Simulation summary

DFT (r2SCAN) run on CuPt7 (Fm-3m, cubic), substitutional germanium on the copper site (GeCu), 1 of 4 replaced (remark: doubtful) finished: substitution energy = -0.27 eV